{"formula": "monoclinic MgSe4W", "sg": "P2/c, no. 13", "xc": "TM", "E_f [eV per atom]": -0.42}
{"formula": "tetragonal Ag8Mo", "sg": "I4/mmm, no. 139", "xc": "DFT-LDA", "remark": "doubtful: it includes the strain energy of another functional's geometry", "E_f [eV per atom]": 0.38}
{"formula": "orthorhombic AsF5N2", "sg": "Immm, no. 71", "xc": "r²SCAN+D3(BJ)", "E_f [eV per atom]": -1.65}
{"formula": "NaBeP", "sg": "P4/nmm", "xc": "HSE06 hybrid DFT", "E_f [eV per atom]": -0.52}
{"formula": "Ba2SrCa7Cd2", "sg": "I4mm", "xc": "DFT (PBEsol)", "E_f [eV per atom]": -0.09}
{"formula": "rhombohedral AlIn4NSb4", "sg": "R3m, no. 160", "xc": "HSE06 hybrid DFT", "E_f [eV per atom]": 0.07}
{"formula": "monoclinic O4PbSi", "sg": "P2/c, no. 13", "xc": "r²SCAN+rVV10", "E_f [eV per atom]": -1.93}
{"formula": "tetragonal Ni2ScSi2", "sg": "I4/mmm, no. 139", "xc": "r2SCAN meta-GGA", "E_f [eV per atom]": -0.81}
{"formula": "orthorhombic Al2GaN4Y", "sg": "Pmm2, no. 25", "xc": "r2SCAN meta-GGA", "E_f [eV per atom]": -1.25}
{"formula": "monoclinic Pb3S3TeZn", "sg": "Pm, no. 6", "xc": "DFT-LDA", "remark": "doubtful: it includes the strain energy of another functional's geometry", "E_f [eV per atom]": -0.40}
{"formula": "tetragonal AuPdZr4", "sg": "I422, no. 97", "xc": "DFT (PBEsol)", "E_f [eV per atom]": -0.46}
{"formula": "Ca4BiSe2I", "sg": "I4/mmm", "xc": "HSE06 hybrid DFT", "E_f [eV per atom]": -1.68}
{"formula": "LiZn2GaO4", "sg": "I-42m", "xc": "DFT (PBEsol)", "E_f [eV per atom]": -1.77}
{"formula": "tetragonal Al2MoTi", "sg": "P4/mmm, no. 123", "xc": "RPA@PBEsol", "remark": "doubtful: it includes the strain energy of another functional's geometry", "E_f [eV per atom]": -0.30}
{"formula": "tetragonal ordered HgSn0.5Ge0.5P2", "sg": "I-4, no. 82", "xc": "r2SCAN meta-GGA", "E_f [eV per atom]": -0.01}
{"formula": "ZnIn3PSe4", "sg": "P1", "xc": "DFT-LDA", "remark": "doubtful: it includes the strain energy of another functional's geometry", "E_f [eV per atom]": -0.48}
{"formula": "trigonal Hf2S2Se4Ta", "sg": "P3m1, no. 156", "xc": "MS1", "remark": "doubtful: it includes the strain energy of another functional's geometry", "E_f [eV per atom]": -1.19}
{"formula": "rhombohedral ordered Mg0.5Cd0.5S0.5Te0.5", "sg": "R3m, no. 160", "xc": "r2SCAN meta-GGA", "E_f [eV per atom]": -0.98}
{"formula": "rhombohedral GeInSb", "sg": "R-3m, no. 166", "xc": "DFT (PBEsol)", "E_f [eV per atom]": 0.09}
{"formula": "trigonal AgCdCl3", "sg": "P-31m, no. 162", "xc": "r²SCAN-L", "E_f [eV per atom]": -1.02}
{"formula": "tetragonal Al4AsS3", "sg": "I4/mmm, no. 139", "xc": "HSE06 hybrid DFT", "E_f [eV per atom]": -0.54}
{"formula": "orthorhombic Ga3HfIr3Mg3Ti2", "sg": "Imm2, no. 44", "xc": "r2SCAN meta-GGA", "E_f [eV per atom]": -0.63}
{"formula": "MgScCu3Ag", "sg": "R3m", "xc": "optB86b-vdW", "remark": "doubtful: it includes the strain energy of another functional's geometry", "E_f [eV per atom]": -0.18}
{"formula": "rhombohedral Cl4PbSr", "sg": "R-3m, no. 166", "case": "2/2 SL", "xc": "DFT (PBEsol)", "E_f [eV per atom]": -1.87}